GGA-PBEsol predicts that In$_2$GaPAs$_2$ (010) in Imm2, No. 44 (slab thickness = 4.2 Å) has an ionization potential of 4.98 eV.

GGA-PBE predicts that YScTa$_2$O$_8$ in P2, No. 3 has a lattice constant a of 4.980 Å, a lattice constant b of 5.777 Å and a lattice constant c of 5.235 Å.

r2SCAN+rVV10 gives germanium incorporated on the silicon sublattice (next to 2 Ir, 3 Ni and 1 Pt) in IrPtNi$_2$Si$_4$ in Pm, No. 6 (doped with 25% germanium) a density of states within about 0.4 eV of the Fermi level of 0.295 states/eV per atom.

PET-OMat-S (machine-learned potential) predicts that CoNiCu in P3m1 has a bulk modulus of 177 GPa.

optB88-vdW gives a neutral titanium-on-hafnium antisite in Hf$_2$TiSe$_6$ in C2/m, No. 12 (27 atoms/cell) a density of states within about 0.4 eV of the Fermi level of 0.242 states/eV per atom.

GGA-PBE gives a (100) film of Ni2GeSi (about 9 Å thick, with Pt for the outermost Ge) a work function of 5.00 eV.

LAK gives Sc$_2$TiSiO$_7$ in Cm, No. 8 (remark: doubtful) a hole mass (harmonic mean over directions) of 4.746 m_e.

PBE+D3(BJ) predicts that Ta2Mo2S5Se3 in Pm has a mean distance from Ta to its 6 nearest neighbours of 2.498 Å.

GGA-PBEsol gives antimony incorporated on the sulfur sublattice in Hg$_2$STe in R3m, No. 160 (substitution level 1/7) a substitution energy of 0.61 eV.

GGA-PBEsol predicts that Ca$_{12}$SiGe$_3$O$_4$ in Pmm2, No. 25 has a volume of 20.5 Å³ per atom.

PBE+D3(BJ) predicts that SiTe2 in P-3m1 has a lattice constant a of 3.747 Å, a lattice constant c of 6.489 Å, a density of 5.963 g/cm³, a mean distance to the nearest neighbour of 2.714 Å and a mean spacing of the layers of 6.489 Å. Measurements on SiTe2 (phase not stated) find a density of 4.39 g/cm³.

PET-OMAD-S (machine-learned potential) gives WRuO4 in Cmmm a bulk modulus of 263 GPa.